Within r²SCAN, Hf3TlC2 (P63/mmc) is found to have an electrical resistivity of a square nanowire 8 nm wide at 300 K (r2SCAN) of 24.7 uOhm cm.

Within r²SCAN, HfOs2Sc (Fm-3m, cubic) is found to have an electrical resistivity of a square nanowire 8 nm wide at 300 K (r2SCAN) of 14.8 uOhm cm.

Within r²SCAN, Al8GeSc3 (C2/m, monoclinic) is found to have an electrical resistivity of a square nanowire 8 nm wide at 300 K (r2SCAN) of 27.1 uOhm cm.

B3BeTh (P4/mbm, tetragonal) was studied in r²SCAN, where its electrical resistivity of a square nanowire 8 nm wide at 300 K (r2SCAN) equals 40.1 uOhm cm.

B4NbSc (P6/mmm, hexagonal) was studied in r²SCAN, where its electrical resistivity of a square nanowire 8 nm wide at 300 K (r2SCAN) equals 24.2 uOhm cm.

Within r²SCAN, HfLuN2 (P4/mmm, tetragonal) is found to have an electrical resistivity of a square nanowire 8 nm wide at 300 K (r2SCAN) of 22.2 uOhm cm.

B6SZr4 (P63/mmc, hexagonal) was studied in r²SCAN, where its electrical resistivity of a square nanowire 8 nm wide at 300 K (r2SCAN) equals 26.6 uOhm cm.

Within r²SCAN, Al2Cu2SiSr (Cmmm, orthorhombic) is found to have an electrical resistivity of a square nanowire 8 nm wide at 300 K (r2SCAN) of 25.9 uOhm cm.

Au2K3 (P42/mnm, tetragonal) was studied in r²SCAN, where its electrical resistivity of a square nanowire 8 nm wide at 300 K (r2SCAN) equals 37.4 uOhm cm.

MoTa3Tc3 (Cmmm, orthorhombic) was studied in r²SCAN, where its electrical resistivity of a square nanowire 8 nm wide at 300 K (r2SCAN) equals 19.0 uOhm cm.

Within r²SCAN, BrCsK8 (R3m, rhombohedral) is found to have an electrical resistivity of a square nanowire 8 nm wide at 300 K (r2SCAN) of 20.8 uOhm cm.

Au4Pd5Sm (Cmmm, orthorhombic) was studied in r²SCAN, where its electrical resistivity of a square nanowire 8 nm wide at 300 K (r2SCAN) equals 24.6 uOhm cm.

Within r²SCAN, DyGaSb2 (C2221) is found to have an electrical resistivity of a square nanowire 8 nm wide at 300 K (r2SCAN) of 53.1 uOhm cm.

NiBe4Zn (F-43m) was studied in r²SCAN, where its electrical resistivity of a square nanowire 8 nm wide at 300 K (r2SCAN) equals 35.7 uOhm cm.

C6HfNb2Ta9 (P31m, trigonal) was studied in r²SCAN, where its electrical resistivity of a square nanowire 8 nm wide at 300 K (r2SCAN) equals 59.1 uOhm cm.

PdGa2 (Fm-3m) was studied in r²SCAN, where its electrical resistivity of a square nanowire 8 nm wide at 300 K (r2SCAN) equals 21.8 uOhm cm.

Au5K (P6/mmm, hexagonal) was studied in r²SCAN, where its electrical resistivity of a square nanowire 8 nm wide at 300 K (r2SCAN) equals 18.6 uOhm cm.

Within r²SCAN, Cu2PdTe3 (P63/mmc) is found to have an electrical resistivity of a square nanowire 8 nm wide at 300 K (r2SCAN) of 65.8 uOhm cm.

Within r²SCAN, AlB4Tb (Cmmm, orthorhombic) is found to have an electrical resistivity of a square nanowire 8 nm wide at 300 K (r2SCAN) of 17.6 uOhm cm.

Within r²SCAN, Os2Si2Tm (I4/mmm, tetragonal) is found to have an electrical resistivity of a square nanowire 8 nm wide at 300 K (r2SCAN) of 25.9 uOhm cm.

Within r²SCAN, Ti2NbGaH (P4/mmm) is found to have an electrical resistivity of a square nanowire 8 nm wide at 300 K (r2SCAN) of 95.3 uOhm cm.

B4CScZr2 (R-3m, rhombohedral) was studied in r²SCAN, where its electrical resistivity of a square nanowire 8 nm wide at 300 K (r2SCAN) equals 27.8 uOhm cm.

BiNb (P4/nmm, tetragonal) was studied in r²SCAN, where its electrical resistivity of a square nanowire 8 nm wide at 300 K (r2SCAN) equals 53.6 uOhm cm.

Y4Be4Al3Si (P-6m2) was studied in r²SCAN, where its electrical resistivity of a square nanowire 8 nm wide at 300 K (r2SCAN) equals 53.7 uOhm cm.